First-principles data

CuAl2O4 (space group I41/amd) | r²SCAN+U | net magnetization: 0.00 Bohr magnetons per atom
Ge2SeS (space group Pmn21) | r²SCAN+rVV10 | modulus of rigidity (G): 22 GPa | modulus of elasticity in tension: 53 GPa
Hg2CdZnSe4 (space group I-4) | HSE06 | theoretical smallest valence-to-conduction band separation at the same k-point: 0.83 eV | theoretical band gap with SOC: 0.70 eV
NiAs-type TiSb | r²SCAN (remark: the magnetic order is undecided) | maximum local magnetic moment: 0.31 Bohr magnetons | μ0M: 0.00 T | abs(P(EF)): 0.00 % | energy change from FM to the most stable non-FM ordering: -2 meV per magnetic atom
CaIrO4 (space group P21) | r²SCAN | ΔHf: -1.59 eV atom⁻¹
KRuIr3As4 (space group Pma2), (100) surface | r²SCAN | electron work function: 2.57 eV
ErY2CuO6 (space group C2/m) | HSE06 (remark: 4f levels left out) | theoretical E_gap: 2.28 eV
Mg7Cd3O10 (space group P4/mmm) | r²SCAN | mass per unit volume: 5.20 g/cm3 | energy above the convex hull of competing phases: 73 meV atom⁻¹ | atomization energy per atom: 4.56 eV atom⁻¹
Rb4MgBr6 (space group R-3c) | r²SCAN+rVV10 | bulk modulus: 17 GPa
Ga5Al3GeO14 (space group P1), pair: Al Ga | a learned potential, in random cells that it relaxed and DFT didn't | ordering energy ΔE_ord from a machine-learned interatomic potential, in cells optimised with that potential and not with DFT: 9 meV atom⁻¹
CuCd2AlTe4 (space group I-42m) | r²SCAN+rVV10 | modulus of rigidity (G): 18 GPa | modulus of elasticity in tension: 49 GPa
Ni18Ge7Si2 (space group P-6m2) | r²SCAN | mass per unit volume: 8.81 g/cm3 | energy above the convex hull of competing phases: 49 meV atom⁻¹ | atomization energy per atom: 4.73 eV atom⁻¹ | total density of states (TDOS) at EF: 0.62 per eV per atom
Ta3O7I (space group Cmcm) | DD-r²SCANH with spin-orbit coupling | smallest vertical gap relative to the band gap Eg, both from DD-r2SCANH: 0.17 eV
Be3Ge2SiAs6 (space group I-42d), interstitial H (H_i) | r²SCAN+rVV10, against HSE06's band edges | deepest defect level measured from the nearest band edge: 0.68 eV | donor ionization energy ΔED from the conduction band edge: 0.68 eV | defect acceptor level above the valence band edge: 0.68 eV | defect formation energy of interstitial hydrogen in the +1 charge state for EF at the top of the valence band: 1.45 eV
Mg2BeO3 (space group C2/c) | HSE06 | net magnetization: 0.00 Bohr magnetons per atom
NaCl-type MgTe | r²SCAN | net magnetization: 0.00 Bohr magnetons per atom
SrTiO3 (space group R-3c) | r²SCAN | theoretical E_gap: 2.32 eV [lab value: SrTiO3 (perovskite): band gap = 3.2 eV (n-type anode, band-gap light photon energy)]
Ti16Os16Ir16Ga15Ge (space group Fmm2) | r²SCAN | theoretical E_gap: 0.00 eV
Al2SeS (space group R3m) | r²SCAN | mass per unit volume: 2.81 g/cm3 | energy above the convex hull of competing phases: 24 meV atom⁻¹ | atomization energy per atom: 4.08 eV atom⁻¹
Sr4O3 (space group R-3m) | rev-vdW-DF2 | volume per atom: 21.0 Å3/atom
MgCr2Pt9 (space group P4/mmm) | r²SCAN | mass per unit volume: 17.50 g/cm3 | energy above the convex hull of competing phases: -2 meV atom⁻¹ | atomization energy per atom: 5.42 eV atom⁻¹ | total density of states (TDOS) at EF: 1.16 per eV per atom
Pt2CuGa (space group P4/mmm) | r²SCAN | net magnetization: 0.00 Bohr magnetons per atom
AlSbO3 (space group P6322) | r²SCAN+rVV10 | bulk modulus: 49 GPa
Ba2AgO3 (space group Immm), neutral vacancy on the Ba sublattice (V_Ba), barium chemical potential at its upper limit | r²SCAN+rVV10 | defect formation enthalpy ΔHf: 6.15 eV